Simulation summary

We ran SevenNet-l3i5 (machine-learned potential) on trigonal Pb₂SbAs₃O₁₂ [P312, No. 149] (remark: doubtful: the cell and its end members may not have kept one structure) and found that its energy of mixing from PbAs2O6 and PbSb2O6 in the P-31m structure is 15.99 meV/atom.